Q: What does r2SCAN+U give for a (100)-oriented Ca₂Mn₃O₈ surface [#12] (on: anion)?
A: The E_ads(H) on an anion is -0.53 eV.

Q: What does r2SCAN+rVV10, averaged at 300 K give for ScO₂ [#12]?
A: The ⟨mh*⟩ is 2.53 m₀.